Calculated properties

W3TaS7Te (space group Cm); r²SCAN+D3(BJ); density of states within about 0.4 eV of the Fermi level: 0.225 states/eV per atom
Zr2HfN3 (space group C2/m); DFT-PBEsol; density of states within about 0.4 eV of the Fermi level: 0.315 states/eV per atom
Sn2Ti2S5Se3 (space group Pm); rev-vdW-DF2; density of states within about 0.4 eV of the Fermi level: 0.300 states/eV per atom
In8Ag3Ni (space group C2), ε = +1% along [001], all other strain components zero; DFT-PBEsol (remark: doubtful); density of states within about 0.4 eV of the Fermi level: 0.382 states/eV per atom